Calculations on Mo₂VC (space group No. 194) with HSE yield a ΔE_f of 0.00 eV/atom.
Calculations on Ag₂CdGeSeTe₃ (space group No. 8) with optB88-vdW yield a ΔE_f of -0.15 eV/atom.